Calculated properties

Task: estimate the PET-OMat-S (machine-learned potential) result for ordered Al0.5Ga0.5As0.5Sb0.5 in Pm.
Answer: aggregate shear-wave velocity V_S 2.658 km/s and Debye characteristic temperature from elastic data 293.3 K

Q: What does DFT-PBEsol give for the (11-20) surface of In2PSb in R3m (8.8 Å film)?
A: The EA is 3.95 eV.

Q: What does PBE+D3(BJ) give for Cl1 Li1(10-10) in P63mc (13.6 Å thin film)?
A: The IP is 7.59 eV.

Q: What does DFT-PBE give for Co2Ni3Al5 in Cmmm?
A: The DOS near E_F (about ±0.4 eV) is 0.499 states/eV per atom.

Q: What does DFT-PBE give for a lithium dopant on a magnesium site (Li_Mg) in F4 Mg1 Sr1 in Cmc21 (substitution level 1/4)?
A: The unit cell dimension a is 3.975 Å, the b-axis lattice constant is 14.63 Å, the c-axis length is 5.702 Å, the ⟨d_NN⟩ (dopant site, 6-fold coordination) is 2.055 Å and the atomic volume change ΔΩ/Ω_0 is -0.665 %.

Task: estimate the DFT-PBEsol result for a slab cut parallel to the (10-10) plane of Se1 Zn1 (~10 Å thick, outermost Se replaced by S).
Answer: IP 5.86 eV

Q: What does DFT-r2SCAN give for Pb2 Pd1(101) in I4/mcm (11.3 Å thin film) (remark: doubtful: it includes the strain energy of another functional's geometry)?
A: The surface energy γ is 0.55 J/m^2.

Q: What does DFT (LDA) give for ordered W0.5Mo0.5 in Imma?
A: The DOS near E_F (about ±0.2 eV) is 0.523 states/eV per atom and the Fermi velocity averaged over the Fermi surface is 7.388 10⁵ m/s.

Task: estimate the DFT-PBE result for a neutral carbon interstitial defect (C_i) in Al5 Ni2 in P63/mmc (28-atom host supercell).
Answer: displacement d_max of the most displaced host atom 0.128 Å

Task: estimate the DFT-r2SCAN result for a neutral vacant aluminum site (Va_Al) (site 3 of 3) in ordered Ga0.5Al1.5O3 in R3 (40-atom host supercell).
Answer: net spin magnetic moment per cell 3 μ_B and max. atomic spin moment m_s 0.521 μ_B

Task: estimate the DFT-r2SCAN result for the (100) surface of Ti2SiGe3 in C2 (8.7 Å film).
Answer: DOS near E_F (about ±0.2 eV) 0.496 states/eV per atom

Q: What does rev-vdW-DF2 give for B3 N1 P2 in Cmcm?
A: The mean atomic volume is 13.2 Å3/atom.

Q: What does DFT (LDA) give for a two-dimensional crystal of S2 W1 in P63/mmc (1-layer)?
A: The calculated min. direct gap is 1.912 eV.
In the lab, bulk S2 W1 (P63/mmc) shows a smallest direct gap of 1.98 eV (300 K, A exciton transition energy, exciton binding not added).

Task: estimate the DFT-PBE result for alpha-GeTe(11-20) in R3m (12.7 Å thin film).
Answer: average nearest-neighbor distance ⟨d_NN⟩ 2.809 Å, separation of the film's two opposite outermost atomic planes 10.81 Å and minimum distance between any two atoms 2.788 Å

Q: What does HSE06@PBE give for a slab cut parallel to the (10-11) plane of Na1 Nb1 O3 (thickness ≈ 9 Å)?
A: The calculated min. direct gap is 5.878 eV.

Q: What does DFT (LDA) give for Al8C3SiGe2 in Cm?
A: The mean atomic volume is 15.3 Å3/atom.

Q: What does HSE06@PBE give for Hf1 O4 Sn1(100) in P-421m (7.3 Å thin film)?
A: The calculated electronic band gap is 3.87 eV.

Q: What does DFT-HSE06 give for Ga1 N3 Sc2(100) in Cmc21 (16.1 Å thin film)?
A: The calculated min. direct gap is 1.861 eV.

Q: What does RPBE give for Mo1 O6 Te1 in P4cc?
A: The mean atomic volume is 13.9 Å3/atom.

Q: What does HSEsol give for Al3 Ga1 In2 N6 in P3m1?
A: The calculated width of the largest electronic gap close to E_F is 3.222 eV and the calculated energy gap between occupied and unoccupied states is 3.222 eV.

Q: What does DFT-HSE06 give for Al1 La1 Se3 in R3c?
A: The calculated electronic band gap is 3.08 eV.

Task: estimate the DFT-r2SCAN result for InGaPAs in I212121.
Answer: aggregate shear-wave velocity V_S 2.843 km/s and Debye characteristic temperature from elastic data 325.7 K

Q: What does PBE0@PBE give for O2 Si1 in I4/mcm?
A: The calculated width of the largest electronic gap close to E_F is 7.339 eV and the calculated energy gap between occupied and unoccupied states is 7.339 eV.
As measured, O2 Si1 (phase not stated) has a band gap of 9.0 eV (indirect).

Q: What does PW91 give for the (001) surface of C54 TiSi2 in Fddd (8.5 Å film)?
A: The DOS near E_F (about ±0.2 eV) is 0.738 states/eV per atom.